Computed values

formula  space group  method  remark  ω_max(Γ) [cm⁻¹]
ZnLi2Au  F-43m, #216  PET-OMat-S (machine-learned potential)  without LO-TO splitting  378